| crystal | space group | case | theory | remark | isotropic ³¹P hyperfine coupling a [MHz] | axial ³¹P hyperfine coupling b (A∥ = a + 2b) [MHz] |
|---|---|---|---|---|---|---|
| zinc-blende GaP | No. 216 | niobium replacing gallium (NbGa), charge +1, spin 1/2, about D2d symmetry, nucleus: P with 4 Ga at 2.35 to 2.36 Å, 4.55 Å from the atom with the most spin, mean of 4 alike | PBEsol on HSE06 geometries | the isotropic part lacks core polarization; in a test radical the isotropic part was over 25% off the all-electron value | -1.67 | 1.32 |